* Ir (Fm-3m), free-standing 1.09 nm thick (110) film, 8 atomic layers, with 9.5 N atoms/nm² adsorbed in an ordered layer on the top face, 300 K, current along [1-10]: PBEsol + non-self-consistent spin-orbit coupling on rescaled r2SCAN geometries (remark: not checked against measurements) conductance per unit width in the ballistic limit (Fermi energy shifted by -0.2 eV) 19.3 G₀/nm, conductance per unit width in the ballistic limit (Fermi energy shifted by -0.1 eV) 18.7 G₀/nm, conductance per unit width in the ballistic limit (Fermi energy shifted by +0.1 eV) 17.4 G₀/nm, conductance per unit width in the ballistic limit (Fermi energy shifted by +0.2 eV) 18.1 G₀/nm
* Mo(110) slab with a p(2×1) array of O adatoms in threefold-coordinated hollows (½ monolayer), surface Mo atom (bonded to 2 O and 10 Mo, and to Cl of the adsorbate; 1.1 Å below the adsorbate-free surface's top heavy atom) beside adsorbed atomic Cl, surface coverage 0.89 nm⁻²: RPBE ΔSCF on r2SCAN+rVV10 geometries Mo 3d5/2 XPS peak position on a Fermi-referenced binding-energy scale calibrated with one measured line 228.31 eV, Mo 3d5/2 binding energy shift relative to the substrate peak 0.42 eV
* free pair of neutral vanadium and nickel atoms, sign convention: + for a positive Ni end, state: lowest found: scalar-relativistic r2SCAN electric dipole moment at an internuclear distance of 0.2 Å 1.67 D, electric dipole moment at an internuclear distance of 0.25 Å 0.15 D, electric dipole moment at an internuclear distance of 0.3 Å 0.10 D, electric dipole moment at an internuclear distance of 0.35 Å -1.15 D, electric dipole moment at an internuclear distance of 0.4 Å -2.57 D, electric dipole moment at an internuclear distance of 0.45 Å -2.77 D
* SiGe (F-43m) with 6.25% of the Ge atoms replaced by B (1.5×10²¹ cm⁻³), ordered alloy, periodic dopants in charge state q = 0, undoped lattice parameters from r2SCAN, w/o SOC: HSE06 on r2SCAN geometries (remark: not checked against measurements) relative band velocity at E_F (doped/undoped, with the dopant-array band-folding correction) 0.99, retained spectral weight (unfolded band, Fermi surface) 97 %, boron admixture in the band at the Fermi energy 2.6 %, pre-doping band weight on the replaced atom at E_F 3.7 %
* bare Cu(111), surface Cu atom (bonded to 9 Cu, and to S of the adsorbate; 0.1 Å above the adsorbate-free surface's top heavy atom) beside intact adsorbed thiophene, coverage 1.14 per nm²: r2SCAN+rVV10 smallest bonded Cu–Cu distance 2.51 angstrom, maximum Cu–Cu bond length 2.58 angstrom, r(Cu_surf–S_ads) 2.42 angstrom
* Ni substituting for one Co atom at a depth of 0.2 Å in Al/Co-terminated CoAl(110): rev-vdW-DF2 Ni height above the topmost atoms of the clean surface -0.19 angstrom, off-centre displacement of the nickel atom 0.02 angstrom, r(Ni–nearest Al) 2.41 angstrom, r(Ni–nearest Co) 2.79 angstrom, partial charge on Ni from Bader analysis -1.48 e, max. host atom displacement 0.03 angstrom
* clean (10-10) surface of Al0.5Ga0.5N, reaction NH3(g) → NH2* + H* (dissociative adsorption; NH2 goes to the Ga atom and H to the N atom) at two bonded surface atoms (bare Ga and bare N), surface supercell of 1.27 nm²: rev-vdW-DF2//r2SCAN+rVV10 (remark: not checked against measurements; one random arrangement of the alloy; the adsorbed state is at another site) pre-reaction adsorption energy, negative when bound -1.84 eV
* layered hexagonal (held flat) Al0.75Sc0.25N with La on 8.33% of the cation sites, stress-free, one quasi-random Al32Sc12La4N48 cell: r2SCAN+rVV10 (remark: not checked against measurements) relative energy with respect to the wurtzite phase 180.4 meV per formula unit
* CH3CH2CH3/W(110) adsorption system: detailed balance with unit sticking on optB88-vdW//rev-vdW-DF2 (remark: the same calculation in rev-vdW-DF2 missed its lab check on binding energies) log10 of the thermal desorption rate constant k_des in s⁻¹ at 200 °C 10.8, log10 of the thermal desorption rate constant k_des in s⁻¹ at 300 °C 11.5, log10 of the thermal desorption rate constant k_des in s⁻¹ at 400 °C 12.0
* host-network oxygen near the interface of a-InGaZn4O7 covered by a-Al2O3, 1.3 Å into the amorphous Al2O3 from interface 2, total charge +1, reaction: O-H → H on another O, sought towards the channel's middle: HISS (remark: one path at one site in one model; the reactants have a lower arrangement; not checked against measurements) E_a,fwd 0.28 eV
* Ru(0001) (bare) against a-Si3N4 terminated by NH2 at 4.3 per nm² and NH at 4.3 per nm², initial uptake of tricarbonyl(2,3-dimethylbutadiene)ruthenium after the inhibitor 3-hexyne (100 Pa; a layer with a one-molecule gap in each cell wherever it stays), precursor pressure of 10 Pa: transition-state theory on r2SCAN+rVV10 (no better than guessing on published processes) (remark: this method missed its lab check on sticking probabilities; first steps on ideal surfaces, not a film's selectivity; one patch of a glass that a learned potential made; the slab has a lower form; this approach missed its lab check on selectivity; uptake on Ru(0001) is rough) log10 of the uptake rate ratio of Ru(0001) to Si3N4 at 150 °C 1.3, log10 of the uptake rate ratio of Ru(0001) to Si3N4 at 250 °C 0.6, log10 of the uptake rate ratio of Ru(0001) to Si3N4 at 350 °C 0.1
* diamond-cubic Ge (Fd-3m), N on Ge's site next to Si on Ge's site, net spin 0 μB at charge +1 and 1 μB at charge 0: DD-r2SCAN (remark: one charge would lose its carrier to a band) generalised configuration coordinate offset ΔQ between the +1 and 0 charge states 5.90 amu^½ Å, largest atomic displacement between the +1 and 0 charge states 0.56 angstrom